Simulation summary

At the PBEsol level, As3P2SbSc3Ti3 (space group No. 8) shows a crystallographic density Dx of 5.202 g/cm³, a mean NN distance of 2.530 angstrom, an a-axis length of 16.16 angstrom, a cell length b of 3.678 angstrom, a c of 7.557 angstrom and a conventional unit-cell parameter β of 102.5 degrees.